Task: estimate the HISS result for an Al vacancy near the interface of SiO2 on the polar faces of Al0.25Ga0.75N (site 5.9 Å inside Al0.25Ga0.75N from interface 1, where the metal face (0001) of Al0.25Ga0.75N meets SiO2, with 4 N nearest neighbours) (remark: one site in one model; a metastable level in HSE06; the defect moves or rebonds away from this site; not converged with the cell's size; a broken-symmetry spin state; the same calculation in HSE06 missed its lab check).
Answer: transition level above valence band of Al0.25Ga0.75N (+2/+1) 1.13 eV